Simulation summary

Within r2SCAN, Li2AgGe (R-3m) is found to have a compression modulus of 57 GPa. picromerite (K2Mg(SO4)2·6H2O) was studied in r2SCAN, where its compression modulus equals 27 GPa. In2O6W (#19) was studied in r2SCAN, where its compression modulus equals 166 GPa. Within r2SCAN, Ag2Mg6Pd (#164) is found to have a compression modulus of 60 GPa. YPtGa6 (P4/mmm) was studied in r2SCAN, where its compression modulus equals 95 GPa. Within r2SCAN, CGaMnV (#164) is found to have a compression modulus of 175 GPa. Within r2SCAN+U, MgZrV2O6 (P1) is found to have a compression modulus of 187 GPa. B2GdIr2 (#70) was studied in r2SCAN, where its compression modulus equals 208 GPa. Ir3Ti4W (#139) was studied in r2SCAN, where its compression modulus equals 235 GPa. CGeHf2 (#194) was studied in r2SCAN, where its compression modulus equals 165 GPa. Within r2SCAN, Cu3Ga2Pt3 (#47) is found to have a compression modulus of 195 GPa. HfMgS5Sr2 (#36) was studied in r2SCAN, where its compression modulus equals 41 GPa. AsGeIr2 (#26) was studied in r2SCAN, where its compression modulus equals 193 GPa. Within r2SCAN, Y2AlF9 (P-3m1) is found to have a compression modulus of 91 GPa. MoPd4Ag (Pmmm) was studied in r2SCAN, where its compression modulus equals 185 GPa. Within r2SCAN, Fe2GaMoN (#123) is found to have a compression modulus of 213 GPa. Within r2SCAN, GeH2K3NO3 (#2) is found to have a compression modulus of 35 GPa. Within r2SCAN, NNiZr2 (#63) is found to have a compression modulus of 183 GPa. Within r2SCAN, C3Ti4Zn (#194) is found to have a compression modulus of 171 GPa. AgBiK2 (#63) was studied in r2SCAN+rVV10, where its compression modulus equals 19 GPa. Within r2SCAN, Ho2PbPd2 (#127) is found to have a compression modulus of 93 GPa. pyrochlore Lu2O7Ti2 (#227) was studied in r2SCAN, where its compression modulus equals 211 GPa. Ge4S6Si (#9) was studied in r2SCAN+rVV10, where its compression modulus equals 19 GPa. Within r2SCAN, CuInLaMg (#216) is found to have a compression modulus of 58 GPa.